Simulation summary

A neutral Au interstitial in Mg3Y3PdAuCu (space group P3) (27-atom cell, from the pure elements) was studied in PET-MAD-S 1.6 (machine-learned potential), where its E_f equals -0.18 eV.

The neutral Se vacancy (next to 3 W) in MoW3Se6Te2 (space group #44) (24-atom supercell, elemental reference states) was studied in r2SCAN+rVV10, where its E_f equals 3.26 eV.

Within r²SCAN, a neutral Zn-on-Mg antisite (site 1 of 3) in Mg5ZnO6 (magnesium zinc oxide) (space group #123) (48-atom supercell, elemental reference states) is found to have an E_f of 2.85 eV.

A neutral Ca-on-In antisite in Ca-Pd-In-Sn compound CaPd4In2Sn (space group #166) (32-atom supercell, elemental reference states) was studied in r2SCAN-L (remark: doubtful: it includes the strain energy of another functional's geometry), where its E_f equals -0.25 eV.

Within r²SCAN, the neutral Sn vacancy in Zn-Sn compound ZnSn2 (space group #225) (supercell of 24 atoms, under tin-rich conditions) (remark: doubtful) is found to have an E_f of 0.46 eV.

Within HSE, a neutral Al-on-Ga antisite (site 1 of 5) in InGa5Al2P8 (space group Pm) (32-atom cell, from the pure elements) (remark: doubtful: it includes the strain energy of another functional's geometry) is found to have an E_f of -0.46 eV.

A neutral Ga-on-Zn antisite in ZnGa2O4 (zinc gallium oxide) (space group #74) (28-atom supercell, elemental reference states) was studied in r2SCAN+rVV10, where its E_f equals 0.66 eV.

Within optB86b-vdW, the neutral S vacancy (next to 2 Sn and 1 Th) in Rb2ThSnS4 (rubidium thorium tin sulfide) (space group #10) (32-atom supercell, elemental reference states) (remark: doubtful: it includes the strain energy of another functional's geometry) is found to have an E_f of 3.90 eV.

Within MS2, a neutral Nb-on-Te antisite in NbRb3Se3Te (space group #160) (32-atom supercell, elemental reference states) (remark: doubtful: it includes the strain energy of another functional's geometry) is found to have an E_f of 7.50 eV.

The neutral Al vacancy in Ru-Co-Ni-Al compound RuCo2NiAl4 (space group #123) (32-atom supercell, elemental reference states) was studied in PET-OMat-S (machine-learned potential), where its E_f equals 3.45 eV.

The neutral Al vacancy in Ta-Mn-Al compound Ta4Mn5Al (space group #123) (40-atom supercell, elemental reference states) was studied in r²SCAN (remark: doubtful: the reference from which the result counts may be unsound), where its E_f equals 2.14 eV.

The neutral Y vacancy in YK2SbTe4 (space group #10) (32-atom supercell, elemental reference states) was studied in r²SCAN, where its E_f equals 7.38 eV.

Within r²SCAN, neutral Cu in an interstitial position in Fe2P2O7 (space group #14) (44-atom supercell, elemental reference states) is found to have an E_f of 3.53 eV.

Within PET-OMAD-S (machine-learned potential), a neutral Te vacancy (site 1 of 2) in La4InTe3 (space group I4/mmm) (32-atom cell, from the pure elements) is found to have an E_f of 3.42 eV.

The neutral Zn vacancy (site 2 of 2) in Mg-Ir-Zn-Ga compound MgIr4Zn2Ga (space group #123) (32-atom supercell, elemental reference states) was studied in r2SCAN+SOC (remark: doubtful: it includes the strain energy of another functional's geometry), where its E_f equals 3.33 eV.

Within MACE-MPA-0 (machine-learned potential), the neutral Pt vacancy (5-fold site) in Ca2Pt3AlGe4 (calcium platinum aluminum germanide) (space group #115) (30-atom supercell, elemental reference states) is found to have an E_f of 1.45 eV.

The neutral Te vacancy (site 4 of 6) in Mo2STe3 (space group #156) (36-atom supercell, elemental reference states) was studied in r²SCAN (remark: doubtful: it includes the strain energy of another functional's geometry), where its E_f equals 2.26 eV.

Within r2SCAN+rVV10, a neutral W-on-Te antisite in a sheet of WSTe (48-atom supercell, elemental reference states) is found to have an E_f of 5.08 eV.

Within HSE, a neutral Te-on-Sc antisite (9-fold site) in Sc5Si2Te (space group #69) (32-atom supercell, elemental reference states) (remark: doubtful: it includes the strain energy of another functional's geometry) is found to have an E_f of 0.38 eV.

The neutral Te vacancy in Tl2MgSiTe4 (space group #121) (32-atom supercell, elemental reference states) was studied in HSE (remark: doubtful: it includes the strain energy of another functional's geometry), where its E_f equals 1.94 eV.

Within BEEF-vdW, neutral H in an interstitial position in Hf3ZrC4 (hafnium zirconium carbide) (space group #123) (32-atom supercell, elemental reference states) (remark: doubtful: it includes the strain energy of another functional's geometry) is found to have an E_f of 0.97 eV.

Within HSE, a neutral Ga vacancy (site 2 of 2) in In2Ga3N5 (space group Imm2) (30-atom cell, from the pure elements) is found to have an E_f of 7.80 eV.

Within r²SCAN, a neutral vanadium-on-Te antisite (site 2 of 4) in WMo2VTe8 (tungsten molybdenum vanadium telluride) (space group #25) (24-atom supercell, elemental reference states) (remark: doubtful: it includes the strain energy of another functional's geometry) is found to have an E_f of 2.99 eV.

A neutral Bi-on-Cu antisite (4-fold site) in Cu7BiO12 (space group Im-3) (40-atom cell, from the pure elements) was studied in PET-OMat-S (machine-learned potential), where its E_f equals -0.79 eV.